Q: What does DFT (PBEsol) give for Rb2AgTlF6 (C2/m) ([100] axis strained uniaxially by +2%) (remark: doubtful)?
A: The hole effective mass (harmonic mean over directions) is 1.604 m0.

Task: estimate the rVV10 result for C32H22CuN8O4S4 (P1) (at 2 GPa) (remark: doubtful: the gap is so narrow that the bands may be inverted).
Answer: hole effective mass (harmonic mean over directions) 2.093 m0

Q: What does r²SCAN+D4 give for aluminum tetraoxycarbide (Cmc21) (remark: doubtful)?
A: The hole effective mass (harmonic mean over directions) is 5.146 m0.

Q: What does r²SCAN+D3(BJ) give for In2AlTeSe2 (Cm) (biaxially strained by -2% in the (001) plane)?
A: The hole effective mass (harmonic mean over directions) is 0.344 m0, the E(ε) − E(0) is 6.961 meV atom⁻¹ and the mean in-plane stress (negative in compression) is -1.881 GPa.

Task: estimate the DFT (PBEsol) result for ScInGaAlAs4 (Pm) (at 0.5 GPa).
Answer: hole effective mass (harmonic mean over directions) 0.135 m0

Q: What does DFT-LDA give for neon (Fm-3m) (remark: doubtful)?
A: The hole effective mass (harmonic mean over directions) is 5.310 m0.

Task: estimate the r²SCAN+D3(BJ) result for C10H8N2S (P-1) (at 4.5 GPa).
Answer: hole effective mass (harmonic mean over directions) 2.564 m0

Task: estimate the TASK result for C20H14S2 (P21/c) (at 2 GPa).
Answer: hole effective mass (harmonic mean over directions) 2.186 m0

Task: estimate the rVV10 result for LiAgPb2S3 (Cm) (constrained to the NaLiPb2S3 lattice).
Answer: hole effective mass (harmonic mean over directions) 0.924 m0

Task: estimate the MGGAC result for silicon carbide (P3m1) (biaxially strained by -1% in the (11-20) plane).
Answer: hole effective mass (harmonic mean over directions) 0.574 m0
As measured, unstrained SiC (phase not stated) has a hole mass of 1 m_e.

Q: What does TM give for ordered Zr0.75Ti0.25O2 (P-43m) (at 2.5 GPa) (remark: doubtful)?
A: The hole effective mass (harmonic mean over directions) is 2.307 m0.

Q: What does r²SCAN+D3(BJ) give for C4H6N6S3 (C2/c) (remark: doubtful)?
A: The hole effective mass (harmonic mean over directions) is 2.004 m0.